First-principles data

- CoPt2Ni3Si6 in P4mm, +1% biaxial strain in the (001) plane, other dimensions held: DFT (PBEsol) near-Fermi-level density of states (DOS, window half-width ≈ 0.4 eV) 0.304 states/eV per atom, strain energy per atom 3.060 meV atom⁻¹, avg. in-plane stress (+ = tension) 3.968 GPa
- ordered Hf0.5Zr0.5O2 in #50: DFT (PBEsol) a-axis length 5.050 Å, length of lattice vector b 5.153 Å, unit-cell edge length c 5.047 Å, mass per unit volume 8.438 g/cm3, mean nearest-neighbour (NN) spacing 2.055 Å
- hexagonal La2O3 in #164, (0001) plane strained biaxially by -1.5%: DFT (PBEsol) static dielectric constant ε0 24.5; vs lab value: unstrained La2O3 (hexagonal, P-3m1): static permittivity 30
- B1 N1 in #187, under biaxial strain of +4.5% in the (0001) plane, other dimensions fixed: r2SCAN meta-GGA (remark: doubtful) conduction-band effective mass 0.81 mₑ
- chalcopyrite LiGaSe2: DFT (PBEsol) compression modulus 39 GPa
- lead chloride PbCl2, atomically thin sheet, +1% uniaxial strain along the shortest lattice vector: DFT (PBE) strain energy per atom 0.284 meV atom⁻¹, σ2D (uniaxial, tensile positive) 0.165 N/m
- europium strontium oxide EuSrO2 in #10: DFT-LDA total magnetic moment per atom 1.73 Bohr magnetons per atom
- C1 Cr4 N4 Ta1 in #156: MACE-MPA-0 (machine-learned potential) (remark: without LO-TO splitting) highest phonon wavenumber at q = 0 (without LO–TO splitting) 549 1/cm
- Mn-Pd-Pt-Ni compound MnPdPtNi in #47, pressure: 4 GPa: DFT (PBE) density of states at the Fermi level 0.816 states/eV per atom, mean magnitude of the group velocity on the Fermi surface 3.449 10⁵ m/s, spin polarisation in the vicinity of the Fermi level -6.81 %, maximum site-projected spin moment 3.606 μB
- ordered SrHf0.5Ti0.5O3 in #38, Amm2 symmetry before relaxation: PBEsol+U conduction-band effective mass 2.72 mₑ
- Ti-Mo-Al compound Ti4MoAl3 in #8: r2SCAN meta-GGA a-axis length 9.905 Å, length of lattice vector b 9.192 Å, unit-cell edge length c 2.834 Å, mass per unit volume 4.746 g/cm3, mean nearest-neighbour (NN) spacing 2.717 Å, angle β between the conventional lattice vectors a and c 92.59 °
- titanium molybdenum nitride Ti3Mo5N8 in #25: r²SCAN+rVV10 near-Fermi-level density of states (DOS, window half-width ≈ 0.4 eV) 0.304 states/eV per atom
- zinc-blende AlP: PBE+D3(BJ) V/N 20.3 A^3/atom
- strontium hafnium ruthenium oxide Sr2HfRuO6 in #127, under biaxial strain of +2% in the (001) plane, other dimensions fixed: r2SCAN meta-GGA mean nearest-neighbour (NN) spacing 2.154 Å, shortest Ru nearest-neighbour distance 2.013 Å, distance from Ru to its farthest first-shell neighbor 2.019 Å
- Ge in P43212: GFN1-xTB (tight binding) arithmetic mean of the Voigt and Reuss shear moduli 37.80 GPa, VRH Young's modulus 93.33 GPa, E − E(diamond structure) 157.0 meV atom⁻¹, isotropic Poisson ratio (VRH) 0.234, HV (empirical estimate) 5.708 GPa; vs lab value: Ge (Fd-3m): Young's modulus 138 GPa, Poisson's ratio 0.27 (298 K); Ge (diamond cubic, Fd-3m): shear modulus 52 GPa (300 K, square root of c44(c11-c12)/2 from single-crystal constants); Ge (diamond, Fd-3m): Knoop hardness 780 kgf/mm², or 7.65 GPa (300 K)
- aluminum gallium arsenide Al2GaAs3 in #119, under biaxial strain of +3% in the (110) plane, other dimensions fixed: SCAN conduction-band effective mass 0.08 mₑ
- hafnium tungsten oxide HfWO5 in #12, Cm chemical order, 86% hetero-pairs: DFT (PBE) (remark: doubtful: it includes the strain energy of another functional's geometry) E_f -2.69 eV atom⁻¹
- ordered Sn0.125Si0.375Ge0.5 in #24: HSE06@PBE calculated electronic band gap 0.93 eV
- zirconium tungsten ruthenium silicide Zr3WRu2Si3 in #38, (100) plane strained biaxially by +0.5%: DFT (PBEsol) V/N 15.9 A^3/atom
- 2H-Si0.5Ge0.5, (0001) plane strained biaxially by +3%: r2SCAN meta-GGA out-of-plane strain normal to (0001) -0.703 %
- ordered GeS0.2Se0.4Te0.4 in #44: PET-MAD-S 1.6 (machine-learned potential) (remark: without LO-TO splitting) highest phonon wavenumber at q = 0 (without LO–TO splitting) 235 1/cm
- Ge1 N8 Pb1 Si3 Sn1 in #6, (001) plane strained biaxially by +2%: GLLB-SC calculated direct band gap 2.388 eV
- ordered AgCl0.5Br0.5 in #38: PET-MAD-S 1.6 (machine-learned potential) V/N 22.2 A^3/atom
- sodium niobium oxide NaNbO3 in #6: WC (remark: doubtful: it includes the strain energy of another functional's geometry) E_f -2.53 eV atom⁻¹; vs lab value: NaNbO3 (rhombic, Pbcm): formation enthalpy -1325 kJ/mol (298 K)